Calculated properties

At the r2SCAN+rVV10 on rev-vdW-DF2 geometries level, an ordered monolayer of the amine C6H7N (R-NH2 → RNH2*, R = phenyl) on pristine (110) facet of W (packing density 4.04 molecules/nm², 2 per supercell) (remark: this kind of calculation missed its lab check; such changes were mostly too negative) shows a ΔWF upon coating of -2.29 eV. According to DD-RSH-CAM, a substitutional F impurity at the S site (F_{S}) in tungstenite (WS2) in P63/mmc (remark: this method missed its lab check on levels) has a no-phonon line energy for electron trapping by the defect in charge state +1 of 0.98 eV, a reorganization energy for electron capture by the q = +1 defect of 0.51 eV, an average phonon energy for electron capture in charge state +1 of 25 meV, a lower bound to the Huang-Rhys S factor for electron capture at a centre in charge state +1 of 20.6, a configuration-coordinate crossing-point barrier for electron capture by the +1 charge state of 0.11 eV and an E_em (radiative e⁻ capture, initial charge +1) of 0.47 eV. According to PBEsol on HSE06 geometries, a vacancy of Ga in zinc-blende GaAs in F-43m (charge 0, spin 3/2, about C3v symmetry, nucleus: As with 3 Ga at 2.45 to 2.46 Å, 3.85 Å from the atom with the most spin, mean of 3 alike) (remark: not a gapped ground state in this method) has an integrated spin magnetization in the atom's Voronoi volume of 0.294 electrons. At the PBE0-D3(BJ)//ωB97X-D3(BJ) level, the ligand redistribution IrF6(g) + SiCl4(g) → IrClF5(g) + SiCl3F(g) (remark: not checked against measurements; strong spin-orbit coupling is left out) shows a 298 K reaction enthalpy of -84.2 kJ/mol. According to HSE, F at an interstitial site next to H at an interstitial site (F_{i}–H_{i}) in α-quartz SiO2 in P3221 (charge +1, spin 1/2, about C1 symmetry, nucleus: F with 1 Si at 1.63 Å, part of the defect, 2.08 Å from the atom with the most spin) (remark: HSE06, which gave the structure, may spread the hole too far) has an integrated spin magnetization in the atom's Voronoi volume of 0.136 electrons, a PAW-sphere s spin population of the atom of 0.003 electrons and a local p-channel spin population (PAW-sphere projection) of 0.131 electrons. According to DD-PBE0 on HSE06 geometries, a Sn substitutional next to H at an interstitial site (Sn_{Si}–H_{i}) in diamond cubic Si (charge 0, spin 1/2, about C3v symmetry, nucleus: Sn with 4 Si at 2.55 to 2.83 Å, part of the defect and with the most spin) (remark: this charge is never the stable one; sensitive to the k-mesh; the isotropic part lacks core polarization) has an a_iso(¹¹⁹Sn) of -1308 MHz and an A_dip(¹¹⁹Sn) (A∥ = A_iso + 2A_dip) of -244 MHz. According to LC-ωPBE-D3(BJ)/SMD//B3LYP-D4 with no outer waters, the reaction [CuF(H2O)5]⁺ + F⁻ ⇌ [CuF2(H2O)4] + H2O in aqueous solution (remark: the same calculation in ωB97M-V/SMD missed its lab check; the method's mean absolute error on like measurements is 8.8 log units) has a binding constant expressed as log10 K at 25 °C of 12.3. According to RPBE//r2SCAN+rVV10, the reaction O-H* + TiCl4 → O-TiCl3* + HCl (first ligand exchange) on hydroxylated monoclinic HfO2(-111), with 2.3 terminal OH and 2.3 bridging OH per nm² (1.31 nm² cell) (remark: not checked against measurements) has an adsorption energy prior to reaction, negative for binding of -0.13 eV, an overall reaction energy, from separated reactants to separated products of -0.38 eV, an E_rxn with the gaseous product still adsorbed, relative to the separated reactants of -0.34 eV and an E_des of the gaseous product of -0.04 eV.